## Hg2Cd6S7Se (P3m1)
SevenNet-0 (machine-learned potential) results
bulk modulus B: 48 GPa

## Sc2Si3Ge (Pm)
hybrid DFT (HSE06) results
near-Fermi-level density of states (DOS, window half-width ≈ 0.2 eV): 0.307 states/eV per atom